First-principles data

formula	symmetry	theory	remark	ΔE$_{f}$ [eV atom⁻¹]
GaRh$_{7}$	#225	PET-OMat-S (machine-learned potential)	-	-0.16
HgCd$_{5}$STe$_{5}$	#156	TM	doubtful: it includes the strain energy of another functional's geometry	-0.31
ordered Zr$_{4}$Al$_{0.5}$In$_{0.5}$	#83	r²SCAN+SOC	-	-0.20
Sn7Se4Te3	R3m	GGA-PBEsol	-	-0.38
HgPtS$_{2}$	#156	SCAN+rVV10	-	-0.41
Zn$_{2}$HgBeS$_{4}$	#121	HSE	-	-0.83
ordered CdS$_{0.4}$Te$_{0.6}$	#160	GGA-PBEsol	-	-0.44
IrRuLaP$_{2}$	#119	GGA-PBEsol	-	-1.06
CaKRbH$_{4}$	#107	PET-MAD-S 1.6 (machine-learned potential)	-	-0.41
ordered BaFeRhSb$_{0.5}$As$_{1.5}$	#5	DFT-LDA	-	-0.69
Al$_{2}$LuYO$_{6}$	#148	SevenNet-l3i5 (machine-learned potential)	-	-3.18
ordered FrMg$_{0.5}$Zn$_{0.5}$I$_{3}$	#164	PET-MAD-S 1.6 (machine-learned potential)	-	-1.43
Ti2MoSn	Ama2	r²SCAN+SOC	-	-0.27
ordered In$_{0.8}$Al$_{0.2}$As$_{0.8}$Sb$_{0.2}$	#160	r²SCAN+D4	doubtful: it includes the strain energy of another functional's geometry	-0.35
IrSrLiH$_{6}$	#216	SevenNet-l3i5 (machine-learned potential)	-	-0.52
Ga$_{4}$N$_{3}$Sb	#6	MS2	doubtful: it includes the strain energy of another functional's geometry	-0.10